r²SCAN predicts that Sr2Co2Ge2N (C2/m, no. 12) has a volume of 18.8 Å³ per atom. HSE gives SrSiAs2 (C2/c, no. 15) a theoretical band gap of 1.43 eV.